A surface Cu atom (bonded to 9 Cu, and to B of the adsorbate; level with the adsorbate-free surface's top heavy atom; one of 2 alike) beside the adsorbed product of the step B2H6 → H* + B2H5* (B2H6 dissociates at its B-H bond) on adsorbate-free Cu(111) (coverage 1.14 per nm²) was studied in r2SCAN+rVV10 (remark: the product may have lower forms), where its shortest Cu–Cu bond equals 2.47 Å, its d$_{max}$(Cu–Cu) equals 2.55 Å and its length of the Cu-B bond to the adsorbed species equals 2.21 Å.
Within RPBE on r2SCAN geometries, Mn diffusion via vacancies in RhAl in Pm-3m (on Al's site, paired with a vacancy of Al) (remark: not checked against measurements) is found to have a vacancy–solute binding energy, positive for attraction of -0.07 eV.
thermal ALD of CuAl on Al/Cu-terminated η2-CuAl(001) (axes b < c < a) from Cu(P(CH3)3)Cp, then Al(C2H5)3 (doses: 10 Pa for 2 s then 100 Pa for 10 s, with 5 s purges) was studied in a mean-field microkinetic model on rev-vdW-DF2 (worse than guessing on published processes) (remark: this model missed its lab check; the precursor already loosens a ligand as it lands; the model has no sink for the precursor's carbon, so any that stays limits growth; no growth of CuAl; that may be false, as this functional puts deposition too far uphill), where its net number of Al atoms deposited per unit area per cycle at 100 °C equals 0.00 atoms/nm² and its net number of Cu atoms deposited per unit area per cycle at 100 °C equals 0.053 atoms/nm².
the transfer of one hydrogen atom from CH$_3$CH$_2$OH* to the surface, leaving CH$_3$CHOH*, on Ir(111) initially covered with 1.9 Cp rings/nm² (1.61 nm² cell) was studied in harmonic transition-state theory on RPBE//rev-vdW-DF2 (remark: the layer has a lower arrangement that the search missed; the reactant is unbound in this method, so this means little), where its log10 k$_f$(200 °C) in s⁻¹ equals 6.8, its log10 k$_f$(300 °C) in s⁻¹ equals 7.8 and its log10 k$_f$(400 °C) in s⁻¹ equals 8.6.
the second intermediate in the aqueous cleavage of the Si-O bond of Si(NH2)2(OH)-OSiH3 (a cluster model of silicon oxynitride) by H3PO4 with H3O⁺ (3 further explicit waters, etchant at 1 mol/L, its parts already together, associative path; at this point: adduct) was studied in B3LYP-D4/C-PCM, where its d(Si–O) for the bond to the leaving group equals 1.633 Å.
Within r2SCAN with HSE06 band edges, In$_\text{Hf}$ in ordered Hf$_{0.5}$Zr$_{0.5}$O$_2$ in Cmmm (in the growth that favours it most, with chemical potentials relative to the elements of -2.98 eV for In and -9.21 eV for Hf) (remark: the host itself is unstable; the chemical potentials are unsure; not checked against measurements) is found to have a charge-state +1 formation energy (E$_F$ at the VB maximum) of 1.74 eV.
Within harmonic transition-state theory on optB88-vdW//rev-vdW-DF2, the reaction CH3CH2I* → CH2CH2I* + H* on Mo(110) precovered with 2.3 (EtCp) per nm² (1.75 nm² cell) (remark: the same calculation in rev-vdW-DF2 missed its lab check on clean surfaces' barriers; the path may rise further; any barrier to entering the layer is left out; only an estimate, as no saddle converged; may be too fast, as any rise to the separated fragments isn't counted; a reactant or product has no intact minimum; further bonds break past the saddle) is found to have a common logarithm of the reaction probability per surface collision from the gas phase at 300 °C, layer blocking not included of -0.2.
the reaction RhCl(PF3)2* → RhCl(PF3)* + PF3* on Rh(211) precovered with 5.6 Al per nm² (1.78 nm² cell) was studied in RPBE//rev-vdW-DF2 (remark: an adsorbed state may be short-lived; it may split as it lands), where its energy barrier for the surface reaction from the adsorbed initial state equals 0.51 eV.
Al(C2H5)2(EtCp) adsorbed on Al-terminated NiAl(100) was studied in RPBE//rev-vdW-DF2 (remark: the same calculation in rev-vdW-DF2 missed its lab check on binding energies; an adsorbate's ring lies on the surface, and has nearly left its metal; some starts fell apart, so it may be short-lived), where its harmonic Gibbs free energy of adsorption at 10 Pa and 200 °C equals 0.65 eV, its harmonic Gibbs free energy of adsorption at 10 Pa and 300 °C equals 1.00 eV and its harmonic Gibbs free energy of adsorption at 10 Pa and 400 °C equals 1.33 eV.
the reaction Si3H8* → SiH3SiHSiH3* + H* on Co/Si-terminated CoSi(100) precovered with 3.4 CO per nm² (1.17 nm² cell) was studied in harmonic transition-state theory on rev-vdW-DF2 (remark: this method missed its lab check on clean surfaces' barriers; the barrier may be too low, as DFT didn't follow the whole path), where its common logarithm of the reaction probability per surface collision from the gas phase at 300 °C, layer blocking not included equals 0.0.
Within transition-state theory with Eckart tunneling on PBE0-D3(BJ)//ωB97X-D3(BJ) (ωB97X-V for some structures), the reaction of WHBr$_4$ with H$_2$ to form WH$_2$Br$_3$ and HBr in the gas phase (remark: the same calculation in ωB97M-V missed its lab check on rates; strong spin-orbit coupling is left out) is found to have a log₁₀[k$_∞$(100 °C)/(cm³ molec⁻¹ s⁻¹)] of -22.7, a log₁₀[k$_∞$(200 °C)/(cm³ molec⁻¹ s⁻¹)] of -20.3, a log₁₀[k$_∞$(300 °C)/(cm³ molec⁻¹ s⁻¹)] of -18.8 and a log₁₀[k$_∞$(400 °C)/(cm³ molec⁻¹ s⁻¹)] of -17.7.
gaseous LaCl2(NiPr2) (name: dichloro(diisopropylamido)lanthanum) was studied in ωB97X-D3(BJ), where its ZPE correction equals 5.352 eV.
Within RPBE on rescaled r2SCAN geometries, a free-standing 0.61 nm thick (001) film of PdSi in Pnma (8 atomic layers, both faces Si-terminated and cut 0.73 Å above the next Pd layer, 300 K, current along [100]) (remark: not checked against measurements) is found to have a conductance per unit width in the ballistic limit (Fermi energy shifted by -0.2 eV) of 3.59 G₀/nm, a conductance per unit width in the ballistic limit (Fermi energy shifted by -0.1 eV) of 3.23 G₀/nm, a conductance per unit width in the ballistic limit (Fermi energy shifted by +0.1 eV) of 4.07 G₀/nm and a conductance per unit width in the ballistic limit (Fermi energy shifted by +0.2 eV) of 3.67 G₀/nm.
An O atom (bonded to 1 Ga and 2 Zn; 3.95 Å from the defect) at an O vacancy (charge 0; the missing O was bonded to 3 Ga; nearest metals Ga at 1.5 Å, Ga at 1.6 Å, Ga at 2.8 Å, Ga at 3.1 Å and Ga at 3.7 Å) in amorphous Ga-Zn mixed oxide with a molar Ga-to-Zn ratio of 5:1 was studied in LAK on r2SCAN geometries (remark: such values missed their lab check; a learned potential made the glass), where its NQCC C_Q for ¹⁷O equals 4.51 MHz.
A Zn atom (neighbours O at 1.90, 1.91 and 1.94 Å; nearest metal Zn at 2.83 Å) in amorphous Ga-Zn oxide (Ga:Zn = 1:1) (defect-free, quenched sample 5) was studied in r²SCAN (remark: not checked against measurements; a learned potential made the glass), where its initial-state chemical shift of the Zn 1s binding energy from its mean in the defect-free film equals 0.76 eV.
Within LAK on r2SCAN geometries, an In atom (bonded to 5 O; 2.77 Å from the defect) at interstitial H (charge +1; as a hydroxyl; nearest metals In at 2.6 Å, In at 2.8 Å, In at 2.9 Å, In at 2.9 Å and In at 3.1 Å) in amorphous In-Zn mixed oxide with a molar In-to-Zn ratio of 5:1 (remark: such values missed their lab check, which had only other elements; a learned potential made the glass) is found to have a ¹¹⁵In nuclear quadrupole coupling constant (C_Q) of 312 MHz.